Calculated properties

- a free-standing (001) film of 6 cation layers cut from monoclinic (P21/c) ZrO2, 2×1 cell, bare, doped with 1 Hf for Zr per 54 Å² cell, dopants in the middle layers: r2SCAN+rVV10 (remark: not checked against measurements) mean change on doping in the bond vectors of cation layer 1, counted from the surface, mean of both faces 0.00 Å, mean change on doping in the bond vectors of cation layer 2, counted from the surface, mean of both faces 0.01 Å, mean change on doping in the bond vectors of cation layer 3, counted from the surface, mean of both faces 0.01 Å
- m-Hf0.5Zr0.5O2 (001) slab in vacuum (P21/c, 6 cation layers), Hf and Zr in alternate planes, 2×1 cell, bare, doped with 1 Y for Hf and 1 interstitial H per 53 Å² cell, dopants in the middle layers: r2SCAN+rVV10 (remark: not checked against measurements) mean Δ bond vector, doped vs undoped, cation layer 1 from the face with the higher undoped vacuum level 0.04 Å, mean Δ bond vector, doped vs undoped, cation layer 2 from the face with the higher undoped vacuum level 0.11 Å, mean Δ bond vector, doped vs undoped, cation layer 3 from the face with the higher undoped vacuum level 0.12 Å, mean Δ bond vector, doped vs undoped, cation layer 4 from the face with the higher undoped vacuum level 0.05 Å, mean Δ bond vector, doped vs undoped, cation layer 5 from the face with the higher undoped vacuum level 0.02 Å, mean Δ bond vector, doped vs undoped, cation layer 6 from the face with the higher undoped vacuum level 0.01 Å
- a free-standing (001) film of 6 cation layers cut from antipolar orthorhombic (Pbca) HfO2, indexed on a 10.0 × 5.2 × 5.0 Å cell, bare, doped with 1 Al for Hf and 1 interstitial H per 52 Å² cell, dopants in the middle layers: r2SCAN+rVV10 (remark: not checked against measurements) mean change on doping in the bond vectors of cation layer 1, counted from the surface, mean of both faces 0.12 Å, mean change on doping in the bond vectors of cation layer 2, counted from the surface, mean of both faces 0.08 Å, mean change on doping in the bond vectors of cation layer 3, counted from the surface, mean of both faces 0.10 Å
- free-standing (100) slab of polar orthorhombic (Pca21) Hf0.5Zr0.5O2 with 6 cation layers, P along the c axis, layer-ordered Hf/Zr with one cation species per plane, (1×2) in-plane cell, bare surfaces, 1 Sr on Hf sites and 1 O vacancy per 51 Å², dopants at the film centre: r2SCAN+rVV10 (remark: not checked against measurements) mean Δ bond vector, doped vs undoped, cation layer 1 from the face with the higher undoped vacuum level 0.42 Å, mean Δ bond vector, doped vs undoped, cation layer 2 from the face with the higher undoped vacuum level 0.48 Å, mean Δ bond vector, doped vs undoped, cation layer 3 from the face with the higher undoped vacuum level 0.43 Å, mean Δ bond vector, doped vs undoped, cation layer 4 from the face with the higher undoped vacuum level 0.16 Å, mean Δ bond vector, doped vs undoped, cation layer 5 from the face with the higher undoped vacuum level 0.04 Å, mean Δ bond vector, doped vs undoped, cation layer 6 from the face with the higher undoped vacuum level 0.03 Å
- a free-standing (101) film of 6 cation layers cut from tetragonal (P42/nmc) ZrO2, indexed on a 3.6 × 3.6 × 5.2 Å cell, bare, doped with 1 Al for Zr and 1 F for O per 45 Å² cell, dopants in the outermost cation layer: r2SCAN+rVV10 (remark: not checked against measurements) mean bond-vector displacement upon doping in cation plane 1 from the face nearest the dopants 0.44 Å, mean bond-vector displacement upon doping in cation plane 2 from the face nearest the dopants 0.15 Å, mean bond-vector displacement upon doping in cation plane 3 from the face nearest the dopants 0.04 Å, mean bond-vector displacement upon doping in cation plane 4 from the face nearest the dopants 0.01 Å, mean bond-vector displacement upon doping in cation plane 5 from the face nearest the dopants 0.02 Å, mean bond-vector displacement upon doping in cation plane 6 from the face nearest the dopants 0.05 Å
- free-standing (111) slab of polar orthorhombic (Pca21) Hf0.5Zr0.5O2 with 6 cation layers, polar axis c, Hf and Zr in alternate planes, with 1 × (OH⁻ added on the positive face and H⁺ added on the negative face), doped with 1 Si for Hf per 45 Å² cell, dopants in the middle layers: r2SCAN+rVV10 (remark: not checked against measurements) average bond-vector change from doping in cation layer 1, counting from the positively polarized face 0.01 Å, average bond-vector change from doping in cation layer 2, counting from the positively polarized face 0.03 Å, average bond-vector change from doping in cation layer 3, counting from the positively polarized face 0.11 Å, average bond-vector change from doping in cation layer 4, counting from the positively polarized face 0.33 Å, average bond-vector change from doping in cation layer 5, counting from the positively polarized face 0.16 Å, average bond-vector change from doping in cation layer 6, counting from the positively polarized face 0.04 Å
- free-standing (100) slab of polar orthorhombic (Pca21) HfO2 with 6 cation layers, clean 1×2 slab, polar direction c, 1 V_O and 2 substitutional Lu on Hf sites per 51 Å² cell, dopants in cation layer 2 (surface = 1): r2SCAN+rVV10 (remark: not checked against measurements) mean bond-vector displacement upon doping in cation plane 1 from the face nearest the dopants 0.41 Å, mean bond-vector displacement upon doping in cation plane 2 from the face nearest the dopants 0.33 Å, mean bond-vector displacement upon doping in cation plane 3 from the face nearest the dopants 0.10 Å, mean bond-vector displacement upon doping in cation plane 4 from the face nearest the dopants 0.03 Å, mean bond-vector displacement upon doping in cation plane 5 from the face nearest the dopants 0.01 Å, mean bond-vector displacement upon doping in cation plane 6 from the face nearest the dopants 0.01 Å
- free-standing (100) slab of polar orthorhombic (Pca21) Hf0.5Zr0.5O2 with 6 cation layers, c-axis polar, Hf and Zr planes alternating, (1×2) cell, no adsorbates, 2 Sm substituted for Hf and 1 O vacancy in each 51 Å² cell, dopants in the first cation layer at the face of lower vacuum level before doping: r2SCAN+rVV10 (remark: not checked against measurements; the doped film is only metastable) mean Δ bond vector, doped vs undoped, cation layer 1 from the face with the higher undoped vacuum level 0.01 Å, mean Δ bond vector, doped vs undoped, cation layer 2 from the face with the higher undoped vacuum level 0.02 Å, mean Δ bond vector, doped vs undoped, cation layer 3 from the face with the higher undoped vacuum level 0.03 Å, mean Δ bond vector, doped vs undoped, cation layer 4 from the face with the higher undoped vacuum level 0.13 Å, mean Δ bond vector, doped vs undoped, cation layer 5 from the face with the higher undoped vacuum level 0.35 Å, mean Δ bond vector, doped vs undoped, cation layer 6 from the face with the higher undoped vacuum level 0.86 Å
- free-standing (001) slab of polar orthorhombic (Pca21) Hf0.5Zr0.5O2 with 6 cation layers, polarization along c, alternating Hf and Zr planes, 1×2 surface cell, 2 × (OH⁻ on +P, H⁺ on −P), 2 Dy on Hf sites and 1 O vacancy per 53 Å² cell, dopants in the surface cation layer on the +P side: r2SCAN+rVV10 (remark: not checked against measurements; includes a lasting rearrangement of the host) average bond-vector change from doping in cation layer 1, counting from the positively polarized face 0.49 Å, average bond-vector change from doping in cation layer 2, counting from the positively polarized face 0.19 Å, average bond-vector change from doping in cation layer 3, counting from the positively polarized face 0.06 Å, average bond-vector change from doping in cation layer 4, counting from the positively polarized face 0.02 Å, average bond-vector change from doping in cation layer 5, counting from the positively polarized face 0.01 Å, average bond-vector change from doping in cation layer 6, counting from the positively polarized face 0.00 Å
- freestanding Hf0.5Zr0.5O2 membrane with (101) faces and 6 cation layers, derived from the tetragonal P42/nmc polymorph, indexed on a 3.6 × 3.6 × 5.2 Å cell, Hf and Zr in alternate planes, bare, doped with 1 Ta for Hf and 1 N for O per 45 Å² cell, dopants in the second cation layer: r2SCAN+rVV10 (remark: not checked against measurements; the doped film is only metastable) mean bond-vector displacement upon doping in cation plane 1 from the face nearest the dopants 0.47 Å, mean bond-vector displacement upon doping in cation plane 2 from the face nearest the dopants 0.45 Å, mean bond-vector displacement upon doping in cation plane 3 from the face nearest the dopants 0.32 Å, mean bond-vector displacement upon doping in cation plane 4 from the face nearest the dopants 0.16 Å, mean bond-vector displacement upon doping in cation plane 5 from the face nearest the dopants 0.06 Å, mean bond-vector displacement upon doping in cation plane 6 from the face nearest the dopants 0.06 Å
- m-Hf0.5Zr0.5O2 (-111) slab in vacuum (P21/c, 6 cation layers), Hf and Zr in alternate planes, with 2 H2O taken up on each face, doped with 1 Ti for Hf per 44 Å² cell, dopants in the outermost cation layer at the face with the higher vacuum level before doping: r2SCAN+rVV10 (remark: not checked against measurements; sensitive to the arrangement of H) mean Δ bond vector, doped vs undoped, cation layer 1 from the face with the higher undoped vacuum level 0.10 Å, mean Δ bond vector, doped vs undoped, cation layer 2 from the face with the higher undoped vacuum level 0.02 Å, mean Δ bond vector, doped vs undoped, cation layer 3 from the face with the higher undoped vacuum level 0.01 Å, mean Δ bond vector, doped vs undoped, cation layer 4 from the face with the higher undoped vacuum level 0.00 Å, mean Δ bond vector, doped vs undoped, cation layer 5 from the face with the higher undoped vacuum level 0.00 Å, mean Δ bond vector, doped vs undoped, cation layer 6 from the face with the higher undoped vacuum level 0.00 Å
- free-standing (001) slab of antipolar orthorhombic (Pbca) HfO2 with 6 cation layers, a × b × c = 10.0 × 5.2 × 5.0 Å for indexing, unterminated, 1 Ti_Hf in a 52 Å² surface cell, dopants in the sub-surface cation layer: r2SCAN+rVV10 (remark: not checked against measurements) mean bond-vector displacement upon doping in cation plane 1 from the face nearest the dopants 0.08 Å, mean bond-vector displacement upon doping in cation plane 2 from the face nearest the dopants 0.10 Å, mean bond-vector displacement upon doping in cation plane 3 from the face nearest the dopants 0.05 Å, mean bond-vector displacement upon doping in cation plane 4 from the face nearest the dopants 0.02 Å, mean bond-vector displacement upon doping in cation plane 5 from the face nearest the dopants 0.01 Å, mean bond-vector displacement upon doping in cation plane 6 from the face nearest the dopants 0.01 Å